First-principles data

We ran harmonic transition-state theory on optB88-vdW//rev-vdW-DF2 on the dissociation of adsorbed TiI3 into adsorbed TiI2 and I on Si/Ti-terminated C54 TiSi2(131) (a < b < c setting) (remark: the same calculation in rev-vdW-DF2 missed its lab check on barriers) and found that its base-10 logarithm of the forward reaction rate constant in s⁻¹ at 200 °C is 11.1, its base-10 logarithm of the forward reaction rate constant in s⁻¹ at 300 °C is 11.3, its base-10 logarithm of the forward reaction rate constant in s⁻¹ at 400 °C is 11.5 and its log10 of the reverse reaction rate per site in s⁻¹ at unit coverages and 300 °C is 8.3.

When the reaction cyclo[CH2CH2CH2CH2CH2CH2CH2CH]* → cyclo[CH2CH2CH2CH2CH2CH2CHCH]* + H* on Al/Ir-terminated IrAl(110) is calculated with harmonic transition-state theory on optB88-vdW//rev-vdW-DF2 (remark: the same calculation in rev-vdW-DF2 missed its lab check on barriers), the base-10 logarithm of the forward reaction rate constant in s⁻¹ at 200 °C is 7.2, the base-10 logarithm of the forward reaction rate constant in s⁻¹ at 300 °C is 8.3, the base-10 logarithm of the forward reaction rate constant in s⁻¹ at 400 °C is 9.1 and the log10 of the reverse reaction rate per site in s⁻¹ at unit coverages and 300 °C is 1.1.

We ran harmonic transition-state theory on r2SCAN+rVV10//rev-vdW-DF2 on the reaction C2H2* → 2 CH* on Si-terminated hexagonal MoSi2(10-11) (remark: the same calculation in rev-vdW-DF2 missed its lab check on barriers; a much lower path may exist) and found that its base-10 logarithm of the forward reaction rate constant in s⁻¹ at 200 °C is -5.0, its base-10 logarithm of the forward reaction rate constant in s⁻¹ at 300 °C is -1.7, its base-10 logarithm of the forward reaction rate constant in s⁻¹ at 400 °C is 0.5, its log10 of the reverse reaction rate per site in s⁻¹ at unit coverages and 300 °C is -2.1 and its common logarithm of the reaction probability per molecule striking the surface from the gas at 300 °C is 0.0.

We ran harmonic transition-state theory on r2SCAN+rVV10//rev-vdW-DF2 on the step H2O* + F* → HF* + OH* on Mo(110) with a preadsorbed F coverage of 10.7 nm⁻² (1.12 nm² surface supercell) (remark: the same calculation in rev-vdW-DF2 missed its lab check on clean surfaces' barriers; the layer rearranges into a higher form than its reference, and a lower one may exist; the layer has a lower arrangement that the search missed) and found that its log10 of the forward rate coefficient in s⁻¹ per surface site at 200 °C, for unit coverages of the reactants is 5.9, its log10 of the forward rate coefficient in s⁻¹ per surface site at 300 °C, for unit coverages of the reactants is 7.5 and its log10 of the forward rate coefficient in s⁻¹ per surface site at 400 °C, for unit coverages of the reactants is 8.6.

We ran harmonic transition-state theory on rev-vdW-DF2 on the loss of one H atom from adsorbed CHNH to the Ru(10-11) surface, leaving HCN* and H* (remark: this method missed its lab check on barriers) and found that its base-10 logarithm of the forward reaction rate constant in s⁻¹ at 200 °C is 3.0, its base-10 logarithm of the forward reaction rate constant in s⁻¹ at 300 °C is 4.8, its base-10 logarithm of the forward reaction rate constant in s⁻¹ at 400 °C is 6.1 and its log10 of the reverse reaction rate per site in s⁻¹ at unit coverages and 300 °C is 3.1.

When the reaction SiBrCl3* → SiCl3* + Br* on Si-terminated tetragonal WSi2(112) is calculated with harmonic transition-state theory on rev-vdW-DF2 (remark: this method missed its lab check on barriers), the base-10 logarithm of the forward reaction rate constant in s⁻¹ at 200 °C is 8.4, the base-10 logarithm of the forward reaction rate constant in s⁻¹ at 300 °C is 9.1, the base-10 logarithm of the forward reaction rate constant in s⁻¹ at 400 °C is 9.6, the log10 of the reverse reaction rate per site in s⁻¹ at unit coverages and 300 °C is -5.1 and the common logarithm of the reaction probability per molecule striking the surface from the gas at 300 °C is -3.9.

We ran harmonic transition-state theory on rev-vdW-DF2 on the reaction CH2CHCH* + O* → CH2CHC* + OH* on the Ir(211) surface (remark: this method missed its lab check on barriers; a much lower path may exist) and found that its log10 of the forward rate coefficient in s⁻¹ per surface site at 200 °C, for unit coverages of the reactants is -6.1, its log10 of the forward rate coefficient in s⁻¹ per surface site at 300 °C, for unit coverages of the reactants is -2.8, its log10 of the forward rate coefficient in s⁻¹ per surface site at 400 °C, for unit coverages of the reactants is -0.5 and its log10 of the reverse reaction rate per site in s⁻¹ at unit coverages and 300 °C is -3.2.

We ran harmonic transition-state theory on rev-vdW-DF2 on the elementary step AlI2* + * → AlI* + I* on Al3Ti(110) with Al termination (remark: this method missed its lab check on barriers) and found that its base-10 logarithm of the forward reaction rate constant in s⁻¹ at 200 °C is 9.8, its base-10 logarithm of the forward reaction rate constant in s⁻¹ at 300 °C is 10.2, its base-10 logarithm of the forward reaction rate constant in s⁻¹ at 400 °C is 10.6 and its log10 of the reverse reaction rate per site in s⁻¹ at unit coverages and 300 °C is 12.7.

When CHCCH* → CHC* + CH* on Rh(211) is calculated with harmonic transition-state theory on r2SCAN+rVV10//rev-vdW-DF2 (remark: the same calculation in rev-vdW-DF2 missed its lab check on barriers; DFT didn't follow the whole path; the slab's lower magnetic state isn't used), the base-10 logarithm of the forward reaction rate constant in s⁻¹ at 200 °C is 7.1, the base-10 logarithm of the forward reaction rate constant in s⁻¹ at 300 °C is 8.1, the base-10 logarithm of the forward reaction rate constant in s⁻¹ at 400 °C is 8.9 and the log10 of the reverse reaction rate per site in s⁻¹ at unit coverages and 300 °C is 0.1.

We ran harmonic transition-state theory on optB88-vdW//rev-vdW-DF2 on SiC* dissociation to C* and Si* on RuAl(100) terminated by Al (remark: the same calculation in rev-vdW-DF2 missed its lab check on barriers) and found that its base-10 logarithm of the forward reaction rate constant in s⁻¹ at 200 °C is 3.0, its base-10 logarithm of the forward reaction rate constant in s⁻¹ at 300 °C is 4.8, its base-10 logarithm of the forward reaction rate constant in s⁻¹ at 400 °C is 6.0 and its log10 of the reverse reaction rate per site in s⁻¹ at unit coverages and 300 °C is 6.7.

When the reaction CH2C* → CH2* + C* on Si-terminated HfSi(210) (axes b < c < a) is calculated with harmonic transition-state theory on rev-vdW-DF2 (remark: this method missed its lab check on barriers), the base-10 logarithm of the forward reaction rate constant in s⁻¹ at 200 °C is -8.2, the base-10 logarithm of the forward reaction rate constant in s⁻¹ at 300 °C is -4.5 and the base-10 logarithm of the forward reaction rate constant in s⁻¹ at 400 °C is -1.9.

When the reaction HMe-amd* → Me-amd* + H* on Si-terminated IrSi(011) (axes b < a < c) (HMe-amd: N,N'-dimethylacetamidine, Me-amd: N,N'-dimethylacetamidinate) is calculated with harmonic transition-state theory on optB88-vdW//rev-vdW-DF2 (remark: the same calculation in rev-vdW-DF2 missed its lab check on barriers), the base-10 logarithm of the forward reaction rate constant in s⁻¹ at 200 °C is 6.9, the base-10 logarithm of the forward reaction rate constant in s⁻¹ at 300 °C is 8.0, the base-10 logarithm of the forward reaction rate constant in s⁻¹ at 400 °C is 8.8, the log10 of the reverse reaction rate per site in s⁻¹ at unit coverages and 300 °C is 6.1 and the common logarithm of the reaction probability per molecule striking the surface from the gas at 300 °C is 0.0.